Simulation summary

crystal; symmetry; functional; remark; energy of mixing from MgAg2GeSe4 and MgAg2SnSe4 in the I-4 structure [meV/atom]
SnAg4Mg2GeSe8; C2; r²SCAN-L; doubtful: it includes the strain energy of another functional's geometry; 1.993